Simulation summary

Q: What does RPBE//r2SCAN+rVV10 give for the etch step (*O)3Si(OH) + HF(g) → (*O)2SiF(OH) + *OH (HF breaking the Si-O back bond, with a neighbouring group of the surface as the proton's relay) on a-SiO$_{2}$ with a free-OH surface coverage of 1.4 groups/nm² (at the Si that starts bonded to O at 1.62, O at 1.64, O at 1.64 and O at 1.66 Å, whose 1.64 Å bond breaks, 1.45 nm² cell) (remark: not checked against measurements; one patch of a glass that a learned potential made; one site of one small amorphous model; the surface is metastable, as it has a lower form)?
A: The binding energy of the reactant to the surface (negative if bound) is -0.18 eV and the net energy change from non-interacting reactants to product at the preferred site among those tested is -1.68 eV.